Computed values

r2SCAN+rVV10 run on MnNbSe3 (space group P21/m), on the lattice of MnVSe3 finished: magnetic moment = 0.00 μB/atom
DFT (PBEsol) run on TiWCo₉Cu intermetallic (space group R3m, rhombohedral), +1.5% [11̄00] uniaxial strain finished: magnetic moment = 0.75 μB/atom
WC run on V2Fe3Al (space group P4/mmm) finished: magnetic moment = 0.13 μB/atom
LDA (VWN) run on VW4S6Se4 (space group P3m1) finished: magnetic moment = 0.00 μB/atom
DFT (r2SCAN) run on RuTi₂O₆ (ruthenium titanium oxide) (space group P312, trigonal), +1.5% (0001) biaxial strain finished: magnetic moment = 0.22 μB/atom
DFT (PBEsol) run on MnFe₂Ge₃ (manganese iron germanide) (space group Cmmm, orthorhombic) finished: magnetic moment = 0.77 μB/atom
HSE12 run on SmNiRuGe₂ (samarium nickel ruthenium germanide) (space group I4̄m2, tetragonal) (remark: doubtful: the run may have ended in a false, metastable or unconverged electronic or spin state) finished: magnetic moment = 1.21 μB/atom
HISS run on Ti₄VS₆Se₄ (space group P3m1, trigonal), lattice fixed to that of VSn₄S₆Se₄ finished: magnetic moment = 0.07 μB/atom